Simulation summary

Within HSE, As2Te3O11 [P-1] is found to have a theoretical band gap of 4.65 eV.

Ag2HgSiSeS3 [Cm] was studied in evGW0, where its theoretical band gap equals 1.57 eV.

Within HSE, YPSe4 [P-1] is found to have a theoretical band gap of 1.80 eV.

Within HSE06+D3, CuHg2GaTe4 [I-42m] is found to have a theoretical band gap of 0.77 eV.

Within r²SCAN, Bi7CrSi8O28 [P1] is found to have a theoretical band gap of 2.73 eV.

Within HSE, GeAsSe [Pnna] is found to have a theoretical band gap of 2.26 eV.

La3IrO7 [Cmcm] was studied in HSE, where its theoretical band gap equals 1.38 eV.

Within HSE, Ni5ZrO4(BO3)2 [Pmc21] is found to have a theoretical band gap of 2.77 eV.